Calculated properties

We ran HSE06 on r²SCAN geometries on a Zn atom (bonded to 4 O; 3.82 Å from the defect) at an O vacancy (charge +2; the missing O was bonded to 2 In and 1 Zn; nearest metals In at 2.1 Å, Zn at 2.2 Å, In at 2.3 Å, Zn at 2.6 Å and Zn at 3.2 Å) in amorphous In-Zn mixed oxide with a molar In-to-Zn ratio of 1:2 (remark: such values missed their lab check; a learned potential made the glass) and found that its quadrupole coupling C_Q of ⁶⁷Zn is 15.8 MHz.
We ran r2SCAN on a Zn atom (bonded to 4 O at 1.90 to 2.15 Å) in amorphous Ga-Zn mixed oxide with a molar Ga-to-Zn ratio of 1:2 (melt-quench model no. 7, without defects) (remark: such values missed their lab check; a learned potential made the glass) and found that its quadrupole coupling C_Q of ⁶⁷Zn is -23.0 MHz and its field-gradient asymmetry η is 0.75.
We ran HSE06 on r²SCAN geometries on a Zn atom (neighbours O at 1.90, 1.96, 1.98 and 2.10 Å; nearest metal Ga at 2.89 Å; 2.66 Å from the defect) at an O vacancy (charge +2; the missing O was bonded to 2 Ga and 1 Zn; nearest metals Ga at 1.6 Å, Ga at 2.4 Å, Zn at 2.7 Å, Ga at 3.0 Å and Ga at 3.5 Å) in amorphous 1:4:1 indium-gallium-zinc oxide (remark: such values missed their lab check; a learned potential made the glass; includes a lasting rearrangement of the glass) and found that its quadrupole coupling C_Q of ⁶⁷Zn is 30.1 MHz and its field-gradient asymmetry η is 0.49.
When a Zn atom (bonded to 4 O; 2.42 Å from the defect) at an O vacancy (charge +2; the missing O was bonded to 1 Ga and 3 Zn; nearest metals Zn at 2.2 Å, Zn at 2.4 Å, Zn at 2.8 Å, Ga at 2.9 Å and Ga at 3.1 Å) in amorphous Ga-Zn oxide (Ga:Zn = 1:5) is calculated with LAK on r²SCAN geometries (remark: such values missed their lab check; a learned potential made the glass; includes a lasting rearrangement of the glass), the quadrupole coupling C_Q of ⁶⁷Zn is 23.8 MHz.
When a Zn atom (bonded to 4 O; 4.00 Å from the defect) at an O vacancy (charge 0; the missing O was bonded to 2 In and 1 Zn; nearest metals In at 2.0 Å, In at 2.1 Å, Zn at 2.6 Å, Zn at 2.8 Å and Zn at 3.4 Å) in amorphous In-Zn mixed oxide with a molar In-to-Zn ratio of 1:3 is calculated with HSE06 on r²SCAN geometries (remark: such values missed their lab check; a learned potential made the glass; it may ionize in a larger cell), the quadrupole coupling C_Q of ⁶⁷Zn is 16.5 MHz.
When a Zn atom (bonded to 4 O; 2.55 Å from the defect) at interstitial H (charge -1; as a hydroxyl; nearest metals Zn at 2.4 Å, Ga at 2.4 Å, Zn at 2.5 Å, Zn at 2.6 Å and Ga at 2.6 Å) in amorphous 1:3:6 indium-gallium-zinc oxide is calculated with LAK on r²SCAN geometries (remark: such values missed their lab check; a learned potential made the glass; metals trap two of the electrons, and in HSE06 such forms are almost never as stable as charge +1; includes a lasting rearrangement of the glass), the quadrupole coupling C_Q of ⁶⁷Zn is -14.8 MHz.
When a Zn atom (bonded to 5 O at 1.99 to 2.47 Å) in amorphous Ga-Zn mixed oxide with a molar Ga-to-Zn ratio of 1:1 (melt-quench model no. 7, without defects) is calculated with r2SCAN (remark: such values missed their lab check; a learned potential made the glass), the quadrupole coupling C_Q of ⁶⁷Zn is -20.6 MHz and the field-gradient asymmetry η is 0.79.
We ran HSE06 on r²SCAN geometries on a Zn atom (bonded to 4 O at 1.86 to 2.17 Å) in amorphous Ga-Zn mixed oxide with a molar Ga-to-Zn ratio of 2:1 (melt-quench model no. 5, without defects) (remark: such values missed their lab check; a learned potential made the glass) and found that its quadrupole coupling C_Q of ⁶⁷Zn is 36.0 MHz.
When a Zn atom (bonded to 4 O; 3.03 Å from the defect) at an O vacancy (charge +2; the missing O was bonded to 4 Zn; nearest metals Zn at 2.5 Å, Zn at 2.6 Å, Zn at 2.6 Å, Zn at 2.9 Å and Zn at 3.0 Å) in amorphous 5:1:6 indium-gallium-zinc oxide is calculated with r2SCAN (remark: such values missed their lab check; a learned potential made the glass), the quadrupole coupling C_Q of ⁶⁷Zn is 30.7 MHz and the field-gradient asymmetry η is 0.56.
We ran LAK on r²SCAN geometries on a Zn atom (bonded to 4 O; 3.00 Å from the defect) at interstitial H (charge -1; as H on metal; nearest metals In at 1.9 Å, In at 2.0 Å, Zn at 2.5 Å, Zn at 2.8 Å and In at 3.0 Å) in amorphous In-Zn mixed oxide with a molar In-to-Zn ratio of 2:1 (remark: such values missed their lab check; a learned potential made the glass; usually not the lowest form at this charge) and found that its quadrupole coupling C_Q of ⁶⁷Zn is 32.9 MHz.
When a Zn atom (bonded to 5 O at 1.96 to 2.19 Å) in amorphous 2:1:3 indium-gallium-zinc oxide (melt-quench model no. 5, without defects) is calculated with r2SCAN (remark: such values missed their lab check; a learned potential made the glass), the quadrupole coupling C_Q of ⁶⁷Zn is 7.2 MHz and the field-gradient asymmetry η is 0.85.
We ran HSE06 on r²SCAN geometries on a Zn atom (bonded to 3 O; to 4 O without the defect; 1.93 Å from the defect) at an O vacancy (charge 0; the missing O was bonded to 4 Zn; nearest metals Zn at 1.7 Å, Zn at 1.8 Å, Zn at 1.9 Å, Zn at 2.1 Å and Zn at 3.2 Å) in amorphous In-Zn mixed oxide with a molar In-to-Zn ratio of 1:5 (remark: such values missed their lab check; a learned potential made the glass; it may ionize in a larger cell) and found that its quadrupole coupling C_Q of ⁶⁷Zn is 24.5 MHz.
When a Zn atom (bonded to 4 O at 1.90 to 2.07 Å) in amorphous 1:1:2 indium-gallium-zinc oxide (melt-quench model no. 7, without defects) is calculated with r2SCAN (remark: such values missed their lab check; a learned potential made the glass), the quadrupole coupling C_Q of ⁶⁷Zn is 30.9 MHz and the field-gradient asymmetry η is 0.30.
When a Zn atom (bonded to 4 O; 3.95 Å from the defect) at interstitial H (charge +1; as a hydroxyl; nearest metals Ga at 2.3 Å, Zn at 2.3 Å, Zn at 2.7 Å, Ga at 2.8 Å and In at 3.0 Å) in amorphous InGaZnO4 of low density (5.53 g/cm³) is calculated with LAK on r²SCAN geometries (remark: such values missed their lab check; a learned potential made the glass), the quadrupole coupling C_Q of ⁶⁷Zn is -20.2 MHz.
When a Zn atom (bonded to 4 O; to 5 O without the defect; 3.31 Å from the defect) at interstitial H (charge -1; as a hydroxyl; nearest metals Ga at 2.3 Å, Zn at 2.4 Å, In at 2.9 Å, Zn at 3.1 Å and In at 3.3 Å) in amorphous 2:1:2 indium-gallium-zinc oxide is calculated with HSE06 on r²SCAN geometries (remark: such values missed their lab check; a learned potential made the glass; the structure isn't a minimum in HSE06; metals trap two of the electrons, and in HSE06 such forms are almost never as stable as charge +1; includes a lasting rearrangement of the glass), the quadrupole coupling C_Q of ⁶⁷Zn is -16.6 MHz.
We ran LAK on r²SCAN geometries on a Zn atom (neighbours O at 2.01, 2.08, 2.11, 2.13, 2.18 and 2.43 Å; nearest metal Ga at 2.77 Å; 3.75 Å from the defect) at an O vacancy (charge +2; the missing O was bonded to 3 In; nearest metals In at 2.5 Å, In at 2.6 Å, In at 3.0 Å, Zn at 3.2 Å and Zn at 3.4 Å) in amorphous In-Ga-Zn oxide (In:Ga:Zn = 3:1:2) (remark: such values missed their lab check; a learned potential made the glass) and found that its quadrupole coupling C_Q of ⁶⁷Zn is 14.8 MHz and its field-gradient asymmetry η is 0.64.